First-principles data

Task: estimate the DFT (LDA) result for CoFe2Ni (#187) (remark: doubtful: it includes the strain energy of another functional's geometry).
Answer: E_f 0.1 eV per atom

Task: estimate the PET-OMat-S (machine-learned potential) result for N2NiTa (#187).
Answer: E_f -0.3 eV per atom